Relaxed structures from a DFT study of interstitial O near the interface of SiO2 on Si(111)

They can include metastable forms and reference structures, such as a clean host or a free molecule. Learned potentials proposed many of the starting structures, and made any amorphous part.

A periodic cell (H6O86Si182, charge -2), relaxed in r2SCAN:
274
Lattice="11.5491 0 0 0 13.3358 0 -0.2515 0.7446 30.4363" pbc="T T T"
Si 9.503 3.634 0.377
Si 7.561 0.16 0.606
Si 11.459 0.303 0.665
Si 1.938 3.454 0.701
Si 0.027 6.923 0.722
Si 3.757 6.948 0.721
Si 1.836 10.288 0.741
Si 5.58 10.345 0.696
Si 9.581 10.287 0.668
Si 3.752 0.392 0.772
Si 5.66 3.604 0.796
Si 7.59 6.88 0.836
Si 7.642 2.448 1.296
Si 7.577 9.191 1.344
Si 11.413 2.538 1.364
Si 9.591 5.794 1.401
Si 9.534 12.505 1.436
Si 1.892 5.724 1.452
Si 11.473 9.149 1.499
Si 3.736 9.156 1.53
Si 1.833 12.528 1.464
Si 5.639 12.526 1.523
Si 5.649 5.818 1.578
Si 3.801 2.512 1.727
Si 7.631 2.47 3.708
Si 7.605 9.17 3.744
Si 11.451 2.504 3.754
Si 1.864 5.775 3.821
Si 9.569 5.806 3.771
Si 11.462 9.148 3.843
Si 1.837 12.498 3.826
Si 9.538 12.492 3.797
Si 5.672 5.821 3.905
Si 3.759 9.153 3.871
Si 5.666 12.497 3.867
Si 3.777 2.487 4.019
Si 1.8 1.376 4.637
Si 9.538 1.382 4.574
Si 7.635 4.688 4.561
Si 11.468 4.699 4.608
Si 1.834 8.011 4.607
Si 9.517 8.034 4.575
Si 5.702 8.06 4.626
Si 7.612 11.375 4.592
Si 11.456 11.38 4.608
Si 5.736 1.376 4.651
Si 3.762 4.718 4.715
Si 3.745 11.38 4.651
Si 9.541 1.371 6.945
Si 7.632 4.699 6.931
Si 1.817 1.362 6.998
Si 5.719 1.364 6.998
Si 3.768 4.709 7.042
Si 11.471 4.7 6.965
Si 1.841 8.02 6.963
Si 5.703 8.049 6.983
Si 9.531 8.033 6.952
Si 3.757 11.371 7.005
Si 7.622 11.363 6.958
Si 11.457 11.37 6.966
Si 9.542 3.59 7.742
Si 7.633 0.242 7.764
Si 11.44 0.246 7.779
Si 3.766 0.266 7.777
Si 1.831 3.588 7.782
Si 5.717 3.594 7.757
Si 3.771 6.937 7.779
Si 7.615 6.916 7.763
Si 11.461 6.923 7.753
Si 1.821 10.242 7.755
Si 5.695 10.268 7.776
Si 9.539 10.252 7.765
Si 3.77 0.259 10.146
Si 1.84 3.586 10.13
Si 5.726 3.589 10.104
Si 9.545 3.592 10.095
Si -0.072 6.921 10.117
Si 3.774 6.922 10.127
Si 7.617 6.919 10.135
Si 1.82 10.23 10.111
Si 5.699 10.259 10.135
Si 9.546 10.253 10.135
Si 7.626 13.572 10.119
Si 11.441 13.574 10.141
Si 3.792 2.508 10.89
Si 7.64 2.458 10.892
Si 11.449 2.473 10.893
Si 1.853 5.806 10.922
Si 5.686 5.796 10.924
Si 9.554 5.815 10.896
Si 3.759 9.145 10.892
Si 7.625 9.148 10.929
Si 1.829 12.45 10.885
Si 5.699 12.476 10.936
Si 11.45 9.126 10.956
Si 9.518 12.466 10.967
Si -0.091 2.471 13.237
Si 3.81 2.531 13.239
Si 7.658 2.45 13.243
Si 9.574 5.817 13.247
Si 3.755 9.137 13.234
Si 1.825 12.428 13.232
Si 1.869 5.799 13.288
Si 5.683 5.781 13.288
Si -0.108 9.111 13.337
Si 7.633 9.147 13.294
Si 5.701 12.473 13.304
Si 9.496 12.471 13.345
Si 1.879 1.356 13.846
Si 5.708 1.39 14.029
Si -0.065 4.685 14.045
Si 7.658 4.68 13.964
Si 5.687 8.028 13.977
Si 3.761 11.344 14.038
Si 9.563 1.372 14.134
Si 1.859 8.016 14.076
Si 11.423 11.352 14.078
Si 3.761 4.713 14.204
Si 9.502 7.994 14.162
Si 7.58 11.336 14.202
Si 1.919 1.327 16.128
Si 7.691 4.638 16.283
Si 5.683 8.021 16.296
Si 5.706 1.396 16.371
Si -0.033 4.691 16.395
Si 1.871 8.01 16.434
Si 3.734 11.324 16.386
Si 11.367 11.338 16.435
Si 9.594 1.39 16.53
Si 9.464 7.922 16.567
Si 7.537 11.308 16.626
Si 3.765 4.717 16.658
Si 3.788 13.567 17.038
Si 1.762 10.252 17.111
Si 0.059 13.597 17.067
Si 1.804 3.429 17.167
Si 5.794 3.62 17.185
Si 7.429 6.763 17.206
Si -0.049 6.9 17.208
Si 7.595 13.62 17.181
Si 9.61 3.657 17.289
Si 5.545 10.134 17.311
Si 9.482 10.148 17.335
Si 3.845 7.037 17.354
H 3.739 13.613 18.517
O 0.549 13.752 18.637
O 1.512 2.963 18.734
O 6.874 6.437 18.745
O 1.671 10.287 18.74
O 7.392 0.501 18.799
O 6.137 3.842 18.787
O 9.732 3.885 18.922
O 5.232 9.834 18.92
O 4.132 7.433 18.95
O 9.552 9.963 18.979
Si 0.152 6.799 19.547
Si 1.175 1.6 19.56
Si 6.53 5.139 19.703
H 1.203 5.828 19.928
Si 4.545 8.712 19.915
O 10.24 6.249 20.073
O 0.586 8.28 20.104
O 7.918 11.644 20.1
Si 1.609 9.548 20.173
Si 8.005 13.255 20.167
O 2.513 1.047 20.265
Si 9.514 4.79 20.279
O 9.54 13.714 20.302
Si 8.876 10.374 20.4
O 7.914 4.874 20.484
O 3.133 9.177 20.559
O 0.073 1.892 20.686
O 5.258 5.32 20.69
O 7.993 9.198 21.043
O 5.542 8.486 21.18
O 1.087 10.651 21.212
Si 10.595 0.88 21.424
O 7.203 13.831 21.401
O 4.754 1.379 21.509
O 10.022 10.751 21.452
O 10.133 4.141 21.589
Si 3.159 1.453 21.689
O -0.15 12.913 21.941
Si -0.133 11.303 22.033
O 2.666 2.949 22.075
Si 6.768 9.08 22.117
Si 5.136 5.477 22.32
Si 6.011 0.879 22.392
O 9.896 1.737 22.596
O 6.582 6.076 22.648
O 1.359 7 22.621
O 3.876 6.431 22.746
O 6.405 10.558 22.691
O 2.658 13.765 22.845
Si 10.347 3.282 22.956
H 0.548 7.294 23.043
O 4.994 4.07 23.106
O 0.372 3.201 23.242
O 5.567 12.923 23.223
O 6.544 2.002 23.387
O 7.218 8.283 23.447
Si 1.932 3.355 23.478
Si 2.493 6.369 23.606
O 0.017 10.837 23.552
Si 6.081 11.567 23.91
O 2.262 4.827 23.968
Si 7.12 6.736 24.034
Si 5.983 3.302 24.163
O 9.664 3.92 24.208
Si 2.31 0.724 24.415
O 2.429 2.318 24.62
O 7.145 4.269 24.584
O 8.47 6.213 24.697
O 0.795 13.62 24.701
O 4.858 11.046 24.824
O 2.327 10.901 24.917
O 7.339 11.871 24.892
H 9.908 13.09 24.86
O 5.802 6.643 25.036
Si 0.749 10.582 24.962
O 2.366 7.099 25.057
O 0.623 9.02 25.284
O 3.362 13.261 25.343
O 5.117 2.829 25.447
Si 8.645 4.539 25.36
Si 3.572 11.674 25.577
Si 11.14 13.068 25.643
O 0.044 11.546 26.043
Si 1.477 7.932 26.12
O 8.369 3.145 26.389
Si 7.573 12.112 26.488
Si 5.784 6.313 26.616
O 9.466 5.081 26.719
O 8.953 11.359 26.902
O 7.654 13.661 26.89
Si 5.237 3.28 26.994
O 0.338 7.177 27.004
O 10.983 13.924 26.98
O 5.876 4.768 27.057
O 7.066 7.123 27.143
O 2.502 8.613 27.181
O 3.755 11.463 27.174
O 4.407 6.827 27.279
O 6.368 11.417 27.299
O 3.756 3.328 27.649
O 10.891 3.141 27.748
Si 9.309 3.683 27.697
O 1.586 1.859 27.81
O 10.624 9.421 27.775
O 6.075 2.232 27.866
Si -0.024 1.706 28.003
Si 3.814 8.125 27.997
O 4.946 9.275 27.969
Si 5.035 10.887 27.993
Si 7.452 1.408 28.097
Si 10.905 7.838 28.111
Si 9.308 10.322 28.082
O 9.457 7.184 28.33
Si 7.941 7.711 28.321
O 8.036 9.33 28.261
O 8.689 2.281 28.598
Si 2.709 2.646 28.649
O 9.2 4.569 29.214
O 11.294 1.054 29.479
O 0.099 7.725 29.547
O 3.435 7.763 29.521
O 9.498 11.136 29.469
O 5.018 11.342 29.537
O 7.12 13.851 29.462
O 3.449 1.542 29.609
O 2.011 3.823 29.558
O 7.145 7.329 29.669
H 1.601 10.991 29.686
H 5.202 4.414 29.76

A periodic cell (H6O86Si182), relaxed in r2SCAN:
274
Lattice="11.5491 0 0 0 13.3358 0 -0.2515 0.7446 30.4363" pbc="T T T"
Si 7.566 0.227 0.636
Si 9.517 3.632 0.564
Si 11.454 0.322 0.676
Si 0.005 6.913 0.735
Si 3.728 6.936 0.736
Si 1.839 10.293 0.716
Si 9.595 10.296 0.672
Si 5.596 10.362 0.679
Si 3.749 0.412 0.814
Si 1.901 3.485 0.833
Si 5.654 3.618 0.847
Si 7.594 6.861 0.821
Si 7.585 9.185 1.311
Si 7.624 2.477 1.405
Si 9.529 12.517 1.435
Si 11.415 2.522 1.488
Si 1.868 5.753 1.523
Si 9.584 5.818 1.477
Si 3.744 9.166 1.498
Si 11.482 9.151 1.489
Si 1.83 12.531 1.454
Si 5.648 12.542 1.52
Si 5.64 5.839 1.584
Si 3.795 2.523 1.783
Si 7.609 9.171 3.725
Si 7.633 2.481 3.795
Si 9.57 5.814 3.835
Si 3.765 9.163 3.85
Si 11.469 9.152 3.839
Si 1.834 12.508 3.822
Si 9.537 12.503 3.802
Si 11.446 2.501 3.852
Si 1.856 5.794 3.876
Si 5.673 5.838 3.914
Si 5.678 12.511 3.868
Si 3.78 2.501 4.067
Si 9.533 1.374 4.628
Si 7.627 4.708 4.6
Si 1.842 8.035 4.62
Si 5.705 8.076 4.623
Si 9.521 8.054 4.585
Si 3.749 11.39 4.633
Si 7.615 11.374 4.585
Si 11.457 11.386 4.601
Si 1.81 1.373 4.672
Si 5.732 1.376 4.687
Si 3.768 4.737 4.737
Si 11.47 4.709 4.658
Si 1.826 1.365 7.026
Si 5.723 1.368 7.028
Si 9.542 1.37 6.986
Si 7.633 4.713 6.961
Si 11.476 4.711 7.003
Si 1.851 8.04 6.971
Si 9.537 8.048 6.96
Si 5.709 8.064 6.981
Si 3.764 11.383 6.993
Si 7.627 11.368 6.954
Si 11.462 11.38 6.962
Si 3.776 4.725 7.059
Si 7.634 0.239 7.781
Si 11.449 0.249 7.794
Si 3.773 0.267 7.793
Si 1.842 3.597 7.792
Si 5.719 3.602 7.771
Si 9.544 3.597 7.756
Si 7.619 6.934 7.768
Si 11.47 6.942 7.757
Si 3.779 6.955 7.781
Si 1.829 10.261 7.751
Si 5.699 10.28 7.769
Si 9.546 10.265 7.763
Si 1.854 3.597 10.136
Si 5.732 3.597 10.113
Si 9.553 3.598 10.102
Si -0.06 6.938 10.116
Si 3.784 6.938 10.126
Si 7.625 6.933 10.135
Si 1.831 10.249 10.105
Si 5.706 10.273 10.128
Si 9.557 10.266 10.13
Si 7.632 13.573 10.131
Si 3.78 0.264 10.16
Si 11.453 13.581 10.151
Si -0.084 2.483 10.888
Si 3.8 2.514 10.895
Si 7.647 2.463 10.887
Si 1.864 5.82 10.915
Si 5.694 5.808 10.915
Si 9.566 5.824 10.878
Si -0.085 9.144 10.944
Si 3.766 9.162 10.881
Si 7.634 9.164 10.914
Si 1.84 12.461 10.895
Si 5.708 12.481 10.946
Si 9.53 12.473 10.968
Si -0.068 2.483 13.228
Si 3.82 2.537 13.241
Si 7.667 2.456 13.232
Si 9.59 5.819 13.221
Si 3.764 9.156 13.221
Si 1.838 12.439 13.24
Si 1.882 5.814 13.277
Si 5.692 5.794 13.274
Si -0.089 9.13 13.32
Si 7.646 9.164 13.274
Si 5.715 12.477 13.313
Si 9.512 12.478 13.34
Si 1.892 1.364 13.858
Si 7.669 4.689 13.929
Si 5.698 8.045 13.94
Si 5.72 1.398 14.021
Si -0.048 4.697 14.029
Si 3.773 11.354 14.042
Si 9.584 1.385 14.1
Si 1.872 8.032 14.061
Si 9.521 7.999 14.105
Si -0.112 11.365 14.078
Si 3.771 4.724 14.187
Si 7.602 11.343 14.202
Si 1.94 1.336 16.144
Si 7.701 4.651 16.24
Si 5.697 8.048 16.252
Si 5.726 1.405 16.361
Si -0.012 4.703 16.38
Si 1.889 8.029 16.419
Si 3.753 11.337 16.391
Si 11.391 11.351 16.437
Si 9.624 1.409 16.482
Si 9.494 7.918 16.487
Si 3.775 4.728 16.635
Si 7.584 11.313 16.63
Si 3.814 13.578 17.046
Si 5.806 3.637 17.149
Si 7.457 6.794 17.121
Si 1.779 10.266 17.117
Si 0.071 13.614 17.073
Si 7.637 13.642 17.133
Si 1.817 3.442 17.168
Si 9.619 3.672 17.239
Si -0.034 6.915 17.181
Si 3.866 7.049 17.31
Si 9.527 10.108 17.302
Si 5.58 10.155 17.283
H 3.773 13.622 18.526
O 0.504 0.457 18.666
O 1.517 2.987 18.747
O 6.915 6.5 18.676
O 7.496 0.576 18.756
O 6.144 3.893 18.755
O 1.644 10.3 18.75
O 9.721 3.896 18.881
O 4.158 7.448 18.91
O 9.634 9.757 18.934
O 5.272 9.852 18.899
Si 0.186 6.803 19.514
Si 1.179 1.627 19.567
Si 6.556 5.21 19.617
O 8.187 11.636 19.811
H 1.245 5.826 19.861
Si 4.562 8.727 19.861
O 10.291 6.236 20.084
O 0.624 8.261 20.134
Si 8.067 13.216 20.078
Si 9.506 4.807 20.217
Si 1.632 9.542 20.171
O 2.518 1.069 20.277
Si 8.982 10.322 20.305
O 7.915 4.951 20.442
O 9.476 0.532 20.471
O 3.163 9.181 20.529
O 5.301 5.445 20.622
O 0.12 1.917 20.746
O 7.982 9.297 21.041
O 5.549 8.509 21.151
O 1.156 10.62 21.266
O 7.039 13.389 21.267
O 10.094 10.697 21.392
Si 10.656 0.901 21.495
O 4.765 1.332 21.511
O 10.024 4.095 21.549
Si 3.174 1.43 21.702
O -0.129 12.883 21.914
Si -0.097 11.273 22.024
O 2.738 2.929 22.146
Si 6.72 9.209 22.054
Si 5.199 5.537 22.233
Si 6.084 0.816 22.269
O 6.64 6.123 22.65
O 1.406 6.804 22.596
O 6.301 10.679 22.605
O 10.124 1.76 22.765
O 3.954 6.448 22.753
O 6.889 2.081 22.889
Si 10.442 3.356 22.904
O 5.172 4.084 22.945
O 2.665 13.739 22.853
H 0.602 7.168 22.97
O 0.44 3.6 23.167
O 7.122 8.432 23.444
O 5.688 13.105 23.416
Si 1.984 3.403 23.508
Si 2.574 6.331 23.619
O -0.019 10.834 23.564
Si 6.152 3.167 23.828
Si 6.061 11.62 23.901
Si 7.017 6.911 23.991
O 2.509 4.795 24.076
O 9.704 3.99 24.181
Si 2.221 0.685 24.394
O 2.199 2.274 24.638
O 8.386 6.287 24.623
O 0.707 13.525 24.606
O 7.192 3.969 24.747
O 5.242 2.194 24.811
O 4.811 11.115 24.782
O 2.295 10.86 24.949
O 7.362 11.705 24.876
O 5.792 6.636 25.037
O 2.385 7.141 25.021
Si 0.71 10.573 24.972
H 9.819 13.086 24.963
Si 8.592 4.723 25.063
O 0.572 9.008 25.298
O 3.234 13.256 25.392
O 4.51 3.234 25.54
Si 3.526 11.677 25.584
Si 11.109 13.049 25.646
Si 1.471 7.931 26.096
O 0.009 11.535 26.069
Si 7.54 11.948 26.467
O 8.977 4.636 26.63
Si 5.767 6.356 26.636
O 11.057 0.66 26.943
O 8.951 11.296 26.925
O 7.488 13.517 26.85
O 0.349 7.118 26.965
Si 5.077 3.435 27.078
O 5.933 4.811 27.102
O 7.033 7.216 27.11
O 2.463 8.6 27.193
O 3.761 11.437 27.171
O 4.374 6.83 27.266
O 6.368 11.2 27.261
O 5.917 2.175 27.588
O 10.912 3.196 27.744
O 1.628 1.952 27.84
O 8.492 2.372 27.846
O 10.655 9.374 27.805
Si 7.264 1.357 27.932
O 3.731 3.6 27.929
Si 9.387 3.704 27.893
Si 0.035 1.743 28.002
Si 3.74 8.085 28.044
Si 5.008 10.84 28.016
O 9.46 7.062 28.071
Si 10.911 7.779 28.075
O 4.86 9.238 28.119
Si 9.357 10.298 28.126
Si 7.978 7.672 28.306
O 8.118 9.279 28.383
Si 2.672 2.744 28.784
O 9.209 4.427 29.337
O 7.183 0.769 29.434
O 11.207 1.172 29.468
O 0.002 7.594 29.54
O 3.331 7.638 29.531
O 9.555 11.169 29.468
O 5.069 11.42 29.514
O 3.45 1.609 29.654
O 1.854 3.832 29.673
O 7.261 7.19 29.657
H 1.595 11.006 29.659
H 5.258 4.384 29.804

A periodic cell (H6O86Si182), relaxed in r2SCAN:
274
Lattice="11.5491 0 0 0 13.3358 0 -0.2515 0.7446 30.4363" pbc="T T T"
Si 7.641 0.242 0.629
Si 9.596 3.652 0.641
Si 9.616 10.306 0.629
Si 11.513 0.274 0.732
Si 0.049 6.935 0.725
Si 3.778 6.96 0.711
Si 1.884 10.305 0.725
Si 5.629 10.357 0.677
Si 3.833 0.412 0.809
Si 1.988 3.467 0.76
Si 5.703 3.619 0.833
Si 7.624 6.873 0.812
Si 7.621 9.191 1.312
Si 7.676 2.489 1.411
Si 11.502 2.508 1.468
Si 1.918 5.745 1.467
Si 9.625 5.851 1.489
Si 3.779 9.173 1.514
Si 11.51 9.173 1.471
Si 1.911 12.533 1.483
Si 5.721 12.541 1.51
Si 9.57 12.504 1.462
Si 5.675 5.841 1.571
Si 3.852 2.524 1.776
Si 7.636 9.178 3.728
Si 7.664 2.488 3.798
Si 11.497 2.501 3.838
Si 1.888 5.795 3.836
Si 9.597 5.833 3.842
Si 11.49 9.166 3.828
Si 1.882 12.51 3.845
Si 9.565 12.499 3.822
Si 5.699 5.841 3.905
Si 3.792 9.167 3.861
Si 5.717 12.514 3.864
Si 3.812 2.507 4.061
Si 9.571 1.382 4.619
Si 7.653 4.718 4.599
Si 11.503 4.714 4.64
Si 1.861 8.035 4.604
Si 5.731 8.077 4.623
Si 9.547 8.068 4.595
Si 3.791 11.392 4.647
Si 7.642 11.375 4.601
Si 11.492 11.392 4.61
Si 1.848 1.378 4.682
Si 5.762 1.381 4.685
Si 3.79 4.743 4.727
Si 1.844 1.372 7.034
Si 5.738 1.374 7.027
Si 9.562 1.38 6.981
Si -0.056 4.716 6.991
Si 7.646 4.721 6.961
Si 1.861 8.04 6.961
Si 5.723 8.066 6.984
Si 9.552 8.057 6.969
Si 3.785 11.386 7.005
Si 7.642 11.371 6.966
Si 11.48 11.385 6.97
Si 3.785 4.731 7.054
Si 7.651 0.248 7.779
Si 3.789 0.273 7.798
Si 11.463 0.256 7.798
Si 1.853 3.603 7.799
Si 5.728 3.61 7.768
Si 9.559 3.607 7.756
Si 7.632 6.94 7.775
Si 11.482 6.944 7.757
Si 3.788 6.959 7.78
Si 1.845 10.261 7.752
Si 5.715 10.28 7.782
Si 9.56 10.272 7.774
Si 1.848 3.601 10.146
Si 5.725 3.606 10.111
Si 9.551 3.609 10.107
Si -0.06 6.939 10.118
Si 3.781 6.942 10.129
Si 7.624 6.939 10.143
Si 1.831 10.249 10.107
Si 5.708 10.274 10.139
Si 9.556 10.272 10.141
Si 7.633 13.582 10.129
Si 3.779 0.271 10.162
Si 11.452 0.251 10.157
Si 3.796 2.52 10.902
Si 7.639 2.473 10.883
Si 11.454 2.488 10.902
Si 1.862 5.823 10.925
Si 5.689 5.814 10.923
Si 9.563 5.835 10.893
Si -0.088 9.143 10.945
Si 3.765 9.164 10.888
Si 7.633 9.167 10.93
Si 1.838 12.463 10.893
Si 5.706 12.489 10.942
Si 9.525 12.481 10.974
Si -0.102 2.485 13.247
Si 7.64 2.468 13.227
Si 9.575 5.839 13.243
Si 3.751 9.158 13.228
Si 1.824 12.443 13.239
Si 3.803 2.542 13.251
Si 1.869 5.816 13.29
Si 5.676 5.797 13.287
Si -0.107 9.127 13.32
Si 7.63 9.166 13.293
Si 5.696 12.488 13.307
Si 9.492 12.486 13.348
Si 1.869 1.369 13.854
Si 7.656 4.698 13.938
Si 5.703 1.402 14.033
Si -0.069 4.704 14.039
Si 5.68 8.047 13.959
Si 3.759 11.359 14.042
Si 9.533 1.392 14.118
Si 1.855 8.036 14.066
Si 11.421 11.361 14.064
Si 3.755 4.724 14.208
Si 9.504 8.019 14.152
Si 7.573 11.355 14.194
Si 1.884 1.331 16.137
Si 7.681 4.66 16.25
Si 5.665 8.039 16.275
Si 5.682 1.409 16.378
Si -0.046 4.712 16.389
Si 1.861 8.039 16.421
Si 3.726 11.343 16.391
Si 11.352 11.343 16.415
Si 9.524 1.412 16.508
Si 9.465 7.96 16.555
Si 7.514 11.327 16.613
Si 3.744 4.72 16.665
Si -0.027 13.61 17.001
Si 3.762 13.585 17.046
Si 7.436 6.798 17.144
Si 1.754 10.279 17.115
Si 1.771 3.433 17.171
Si 5.789 3.637 17.16
Si -0.055 6.927 17.193
Si 7.548 13.623 17.221
Si 9.591 3.679 17.269
Si 3.825 7.044 17.325
Si 5.535 10.143 17.307
Si 9.46 10.188 17.322
H 3.738 13.626 18.524
O 0.324 13.777 18.603
O 1.435 2.952 18.736
O 6.905 6.482 18.697
O 1.688 10.319 18.75
O 6.184 3.859 18.759
O 9.72 3.909 18.912
O 4.096 7.444 18.927
O 5.25 9.828 18.927
O 7.327 13.784 18.851
O 9.514 10.075 18.976
Si 1.015 1.586 19.507
Si 0.169 6.832 19.523
Si 6.562 5.182 19.628
H 1.219 5.858 19.905
Si 4.54 8.701 19.89
O 10.261 6.279 20.071
O 0.602 8.306 20.109
O 2.303 0.892 20.181
Si 9.516 4.833 20.246
Si 1.626 9.576 20.176
Si 7.912 13.249 20.247
O 7.825 11.634 20.273
Si 8.854 10.386 20.419
O 9.447 13.693 20.379
O 7.918 4.938 20.473
O 5.257 5.406 20.574
O 3.152 9.196 20.575
O -0.039 1.903 20.68
O 8.036 9.125 21.011
O 5.56 8.392 21.14
O 4.622 1.102 21.243
O 1.087 10.668 21.231
O 7.145 0.579 21.49
Si 10.527 0.874 21.451
Si 3.05 1.289 21.537
O 10.011 10.734 21.473
O 10.121 4.193 21.588
O 2.682 2.823 21.927
Si -0.148 11.308 22.036
O 11.35 12.925 21.98
Si 6.804 8.955 22.052
Si 5.085 5.464 22.179
Si 5.758 0.64 22.285
O 9.858 1.775 22.631
O 6.552 5.909 22.648
O 1.357 6.991 22.576
O 3.893 6.435 22.717
O 6.464 10.361 22.741
O 4.889 3.984 22.82
O 2.607 13.664 22.772
Si 10.437 3.285 22.875
O 5.402 12.574 22.948
H 0.634 7.472 22.986
O 0.444 3.096 23.142
Si 2.005 3.283 23.336
O 7.26 8.125 23.386
O 5.78 1.626 23.55
Si 2.484 6.341 23.543
O 0.001 10.853 23.567
O 2.287 4.773 23.808
Si 6.037 11.42 23.856
Si 5.647 3.154 23.966
O 7.192 3.745 23.985
Si 7.042 6.641 23.982
O 9.949 4.018 24.217
Si 2.367 0.673 24.344
O 2.54 2.275 24.491
O 8.396 6.074 24.673
O 0.861 13.63 24.742
O 4.862 10.921 24.845
O 7.272 11.894 24.816
O 2.322 10.895 24.917
H 9.955 13.141 24.892
O 5.819 6.434 25.045
O 2.34 7.026 25.018
Si 0.745 10.582 24.961
Si 8.895 4.636 25.238
O 3.451 13.221 25.25
O 0.631 9.007 25.258
O 4.948 3.284 25.39
O 7.677 3.515 25.363
Si 3.594 11.633 25.557
Si 11.196 13.083 25.66
Si 1.488 7.908 26.077
O 0.06 11.552 26.061
Si 7.556 12.058 26.411
O 9.432 4.729 26.75
Si 5.811 6.305 26.662
O 8.937 11.305 26.824
O 7.667 13.612 26.829
Si 5.191 3.401 26.976
O 0.343 7.157 26.966
O 11.043 13.981 26.984
O 7.067 7.212 27.076
O 2.513 8.586 27.135
O 5.981 4.799 27.221
O 3.762 11.473 27.162
O 4.419 6.83 27.256
O 6.373 11.382 27.257
O 5.995 2.151 27.58
O 3.753 3.424 27.696
O 10.641 9.422 27.767
Si 7.385 1.423 27.929
O 1.704 1.778 27.901
O 8.56 2.509 27.883
O 11.067 3.118 27.985
Si 9.583 3.737 28.021
Si 3.807 8.119 27.991
O 4.931 9.275 27.982
Si 5.037 10.887 27.984
Si 0.112 1.621 28.097
O 9.464 7.124 28.106
Si 10.913 7.837 28.071
Si 9.331 10.341 28.063
Si 7.973 7.718 28.286
O 8.084 9.328 28.311
Si 2.784 2.663 28.724
O 7.314 0.803 29.422
O 9.34 4.5 29.422
O 9.518 11.202 29.418
O 11.275 0.977 29.523
O 0.029 7.668 29.526
O 3.415 7.739 29.502
O 5.074 11.382 29.511
O 3.6 1.597 29.645
O 2.018 3.8 29.609
O 7.252 7.248 29.639
H 1.65 11.033 29.668
H 5.282 4.363 29.79
